r2SCAN+rVV10 predicts that Hf2MoO6(01-1) (P-1) has a surface energy σ of 1.12 J/m².

r2SCAN+rVV10 gives the (102) surface of Ga2SiS (I-42d) a surface energy σ of 0.95 J/m².

r2SCAN+rVV10 gives ordered Ga0.25Al0.75Sb(210) (P-43m) (remark: may be polar) a surface energy σ of 0.98 J/m².

r²SCAN gives the (111) surface of Ti2Ni (Fd-3m) a surface energy σ of 2.15 J/m².

r2SCAN+rVV10 gives PdP4F12(411) (I-43m) a surface energy σ of 0.12 J/m².

r²SCAN predicts that the (101) surface of La2C2Se (C2/c) has a surface energy σ of 0.63 J/m².

r2SCAN+rVV10 predicts that Tl2Cu2SnTe4(100) (Fmm2) (remark: perhaps lowered by a distortion) has a surface energy σ of 0.34 J/m².

r2SCAN+rVV10 gives Ca5Ge2N6(110) (C2/c) a surface energy σ of 1.21 J/m².

r²SCAN predicts that ordered ZnSe0.75S0.25(100) (P-43m) has a surface energy σ of 0.63 J/m².

r²SCAN gives the (150) surface of Ti2ZnO (Cmcm) a surface energy σ of 1.46 J/m².

r2SCAN+rVV10 predicts that Ba4SbAsO(110) (I4mm) has a surface energy σ of 0.57 J/m².

r2SCAN+rVV10 gives Sillén X1 phase BaBiO2Br(010) a surface energy σ of 0.44 J/m².

r²SCAN gives Hf2Ti3C4(31-2) (C2/m) a surface energy σ of 1.88 J/m².

r2SCAN+rVV10 gives skutterudite rhodium triarsenide(310) a surface energy σ of 1.46 J/m².

r²SCAN gives the (10-13) surface of CsCu3S2 (P-3m1) a surface energy σ of 0.35 J/m².

GGA-PBEsol predicts that the (010) surface of Ba7TiO2(O2)7 (Cm) has a surface energy σ of 0.72 J/m².

r²SCAN gives the (10-10) surface of K6CdTe4 (P63mc) a surface energy σ of 0.21 J/m².

GGA-PBEsol predicts that B20 chromium monogermanide(201) has a surface energy σ of 1.81 J/m².

r2SCAN+rVV10 gives Y2ZrN(103) (Immm) a surface energy σ of 1.39 J/m².

r2SCAN+rVV10 predicts that the (010) surface of CuNbO3 (C2/m) has a surface energy σ of 1.07 J/m².

r²SCAN predicts that Mn3FeGa4(110) (P4/mmm) has a surface energy σ of 1.29 J/m².

r²SCAN predicts that the (01-2) surface of potassium gadolinium double molybdate (KGdMo2O8) (P-1) has a surface energy σ of 0.43 J/m².

r2SCAN+rVV10 gives Sb4(AsO4)(PO4)3(010) (Cm) a surface energy σ of 0.94 J/m².

r2SCAN+rVV10 gives Zn2GaBi5(20-1) (Cm) (remark: perhaps lowered by a distortion) a surface energy σ of 0.46 J/m².

r²SCAN gives the (11-2) surface of CaLa2GeO6 (P21/c) a surface energy σ of 0.98 J/m².

r²SCAN predicts that the (22-1) surface of PbMg15Te8S8 (C2) has a surface energy σ of 0.44 J/m².

r²SCAN predicts that ScCrC2(20-23) (P6_3/mmc) has a surface energy σ of 2.17 J/m².

r²SCAN gives the (100) surface of Sr3AgO4 (Pm-3m) a surface energy σ of 0.58 J/m².

r²SCAN gives HfWRe(121) (Imma) a surface energy σ of 3.19 J/m².

r²SCAN gives ScPd6Sn(111) (Fm-3m) a surface energy σ of 1.42 J/m².

r²SCAN predicts that Ni3Zn(100) (Pm-3m) has a surface energy σ of 2.15 J/m².

r²SCAN predicts that ZrMn2(21-30) (P6_3/mmc) has a surface energy σ of 2.02 J/m².